Q: What does HSE give for CsK₂TlCl₄ [#10]?
A: The computed band gap is 5.04 eV.

Q: What does r²SCAN give for SrScSi₄ [#55]?
A: The quadrupole coupling size (Sc) is 4.33 MHz and the highest NQR line (Sc) is 0.927 MHz.

Task: estimate the r²SCAN result for Y₂Ni₄GaSi₃ [#115].
Answer: interband ε2 (0.5 eV) 72, interband ε2 (0.75 eV) 42, interband ε2 (1 eV) 26, interband ε2 (1.25 eV) 17, interband ε2 (1.5 eV) 11 and interband ε2 (2 eV) 12

Task: estimate the r²SCAN result for Pb₂B₂S₅ [#92].
Answer: electrons per atom (filled shells, Pb 6s) 1.9, band centre from the valence band top (filled shells, Pb 6s) -7.15 eV, electrons per atom (filled shells, Pb 6p) 1.5, electrons per atom (filled shells, B 2p) 2.3, electrons per atom (filled shells, S 3p) 4.4 and band centre from the valence band top (filled shells, S 3p) -2.84 eV